originally adsorbate-free β-Si₃N₄(101̄0) with 4.5 × 10¹⁴ N atoms/cm² each replaced by 3 F (cell area 1.32 nm²) was studied in r2SCAN+rVV10 (remark: a rebuilt layer, which a real surface needn't reach; from a provisional projection), where its mean ICOHP for F-Si pairs where the added F binds to 1 Si equals -9.14 eV and its mean BO(F–Si) by ICOBI, added F bonded to 1 Si equals 0.69.

Within r2SCAN+rVV10, 4H-SiC(0001), with one H on each top Si atom, after replacing 1.0 H per nm² by F (cell area 0.98 nm²) (remark: from a provisional projection; on the hexagonally stacked one of this polytype's two terraces) is found to have a mean ICOHP for F-Si pairs where the added F binds to 1 Si of -8.64 eV and a mean BO(F–Si) by ICOBI, added F bonded to 1 Si of 0.65.

the (0001) face of low quartz (SiO₂), initially adsorbate-free and closed by Si–O–Si linkages, with HF adsorbed to an areal density of 1.4 nm⁻² (cell area 1.44 nm²) was studied in r2SCAN+rVV10 (remark: a rebuilt layer, which a real surface needn't reach; from a provisional projection), where its mean ICOHP for F-Si pairs where the added F binds to 1 Si equals -9.27 eV and its mean BO(F–Si) by ICOBI, added F bonded to 1 Si equals 0.70.

Within r2SCAN+rVV10, initially bare Si0.5Ge0.5(100), with buckled dimers (p(2×2)), after adsorbing 6.5 HF per nm² (cell area 1.23 nm²) (remark: a rebuilt layer, which a real surface needn't reach; from a provisional projection; one random arrangement of the alloy) is found to have a mean ICOHP for F-Si pairs where the added F binds to 1 Si of -8.60 eV and a mean BO(F–Si) by ICOBI, added F bonded to 1 Si of 0.68.